r2SCAN with HSE06 band edges gives a substitutional cerium impurity at the bismuth site in Bi4V2O11 in Cm, No. 8 (site multiplicity 4, Wyckoff letter b, coordinates 0, 0.16, 0) (remark: The perfect crystal gains by a distortion that a defect or a carrier set off in another calculation, so it is probably unstable at 0 K, and these numbers are for the undistorted form) a transition level below conduction band (0/-1) of 0.67 eV.
r2SCAN with HSE06 band edges gives a substitutional manganese impurity at the zinc site in cation-ordered wurtzite Zn3WN4 (site multiplicity 4, Wyckoff letter b, coordinates 0.25, 0.33, 0.5) a transition level below conduction band (0/-1) of 0.10 eV.
r2SCAN with HSE06 band edges gives a native zinc interstitial in ZnWO4 (zinc tungstate) in P2/c, No. 13 a transition level below conduction band (+2/+1) of 0.68 eV.
r2SCAN with HSE06 band edges gives a substitutional tantalum impurity at the hafnium site in o-hafnium oxide in Pca21, No. 29 (remark: further charges may be stable) a transition level below conduction band (+1/0) of 1.39 eV.
r2SCAN with HSE06 band edges predicts that Hf on La's site in pyrochlore La2Hf2O7 in Fd-3m has a transition level below conduction band (0/-2) of 1.08 eV and a transition level below conduction band (-2/-3) of 0.61 eV.
r2SCAN with HSE06 band edges gives a substitutional vanadium impurity at the indium site in Rh2O3(II)-type indium oxide (remark: further charges may be stable) a transition level below conduction band (+2/+1) of 0.57 eV.
r2SCAN with HSE06 band edges predicts that a native vanadium interstitial in V2O3(SeO4)2 in C2/c, No. 15 has a transition level below conduction band (0/-1) of 0.25 eV.
r2SCAN with HSE06 band edges predicts that a substitutional carbon impurity at the oxygen site in CaC2-type barium peroxide has a transition level below conduction band (0/-1) of 0.08 eV.
DD-RSH-CAM predicts that a substitutional praseodymium impurity at the sodium site in RbNa2BO3 in Pmmn, No. 59 (remark: further charges may be stable; 4f levels left out) has a transition level below conduction band (+1/0) of 0.92 eV.
r2SCAN with HSE06 band edges predicts that V on W's site in RbLaW2O8 in C2/m (site 4i at 0.3 0 0.07) has a transition level below conduction band (-1/-2) of 0.60 eV.
r2SCAN with HSE06 band edges gives a substitutional niobium impurity at the hafnium site in Ag2HfF6 in P-62m, No. 189 (remark: further charges may be stable) a transition level below conduction band (+1/0) of 1.10 eV.
r2SCAN with HSE06 band edges predicts that a native tin interstitial in perovskite barium stannate (remark: further charges may be stable) has a transition level below conduction band (+4/+3) of 0.86 eV and a transition level above valence band (+2/+1) of 2.48 eV.